First-principles data

| Compound | Symmetry | Method | Remark | net magnetic moment μ [μB per atom] |
|---|---|---|---|---|
| FeGeSi<sub>30</sub> | P1, #1 | r2SCAN meta-GGA | - | 0.00 |
| NiPdTe<sub>2</sub>Se<sub>2</sub> | Pm, #6 | r²SCAN+rVV10 | - | 0.00 |
| AlB4C6N2 | Amm2 | r2SCAN meta-GGA | - | 0.00 |
| TaW | Fd-3m, #227 | r2SCAN meta-GGA | - | 0.00 |
| Ba<sub>2</sub>IrTaO<sub>6</sub> | Fm-3m, #225 | DFT (PBEsol) | - | 0.00 |
| Hf3NbC4 | P63/mmc | DFT (PBEsol) | - | 0.00 |
| BaAgCuSiSe4 | I-4 | HSEsol | - | 0.00 |
| Sr2Ca3V3O13 | P1 | r²SCAN+U | - | 0.00 |
| InGa<sub>5</sub>S<sub>6</sub> | Cm, #8 | r2SCAN meta-GGA | - | 0.00 |
| NaNbO<sub>2</sub> | P-6m2, #187 | r2SCAN meta-GGA | - | 0.00 |
| Sc<sub>5</sub>Ge<sub>2</sub>S<sub>3</sub> | C2/m, #12 | r2SCAN meta-GGA | - | 0.00 |
| strontium oxide | P-3m1, #164 | r2SCAN meta-GGA | - | 0.00 |
| Co<sub>6</sub>Zn<sub>2</sub>CN | P4/mmm, #123 | r2SCAN meta-GGA | the magnetic order is undecided | 0.65 |
| FrMgSb | P4/nmm, #129 | r2SCAN meta-GGA | - | 0.00 |
| Hf<sub>16</sub>AgC<sub>12</sub>S<sub>8</sub> | P2/m, #10 | r2SCAN meta-GGA | - | 0.00 |
| Sc<sub>3</sub>B<sub>2</sub>CHF | P3m1, #156 | r2SCAN meta-GGA | - | 0.00 |
| Zn<sub>15</sub>PbSn<sub>8</sub>Si<sub>8</sub>As<sub>32</sub> | P-4, #81 | r²SCANh | - | 0.00 |
| Pt<sub>6</sub>Cu<sub>2</sub>B | P-62m, #189 | r2SCAN meta-GGA | - | 0.00 |
| Ti<sub>3</sub>O<sub>4</sub> | Pm-3m, #221 | r²SCAN+rVV10 | - | 0.00 |
| Ba<sub>2</sub>IF<sub>3</sub> | P4/nmm, #129 | r2SCAN meta-GGA | - | 0.00 |
| Ba2Bi3TaO12 | P-31m | r²SCAN+rVV10 | - | 0.00 |
| HfNiAs | R3m, #160 | r2SCAN meta-GGA | - | 0.00 |
| RbInAsTe | Cmcm, #63 | r²SCAN+rVV10 | - | 0.00 |
| AlNb<sub>2</sub>N<sub>3</sub> | P6<sub>3</sub>/mmc, #194 | r2SCAN meta-GGA | - | 0.00 |
| Ti7Nb2C6Sb2 | C2/m | r2SCAN meta-GGA | - | 0.00 |
| ScB<sub>3</sub>C<sub>3</sub> | R-3c, #167 | r2SCAN meta-GGA | - | 0.00 |
| SrPb<sub>2</sub>NdGaTi<sub>3</sub>O<sub>12</sub> | P2<sub>1</sub>, #4 | r2SCAN meta-GGA | 4f moments left out | 0.00 |
| Rb<sub>2</sub>Zn<sub>3</sub>O<sub>4</sub> | C2/c, #15 | r2SCAN meta-GGA | - | 0.00 |
| InGa<sub>3</sub>Ge<sub>2</sub>S<sub>2</sub> | C2, #5 | r2SCAN meta-GGA | - | 0.00 |
| K3ScBr6 | P21/c | r²SCAN+rVV10 | - | 0.00 |
| La<sub>3</sub>Nd<sub>2</sub>Ge<sub>3</sub> | P6<sub>3</sub>/mcm, #193 | r2SCAN meta-GGA | 4f moments left out | 0.32 |
| SrLaCuTe<sub>3</sub> | Pnma, #62 | r2SCAN meta-GGA | - | 0.00 |